DFT results

## YAuF6 in Pna2_1
r²SCAN results
atomic volume: 15.3 Å³/atom